Simulation summary

Within PBEsol, AlZnMg2 in P6_3/mmc is found to have a formation energy of 0.03 eV per atom.
Within PBEsol, ZrHf2GeO8 in Cmmm is found to have a formation energy of -3.08 eV per atom.
Within TM, VTiHfN4 in Cmc2_1 (remark: doubtful: it includes the strain energy of another functional's geometry) is found to have a formation energy of -1.42 eV per atom.
PNbO4 in C2/c was studied in LDA (remark: doubtful: it includes the strain energy of another functional's geometry), where its formation energy equals -2.36 eV per atom.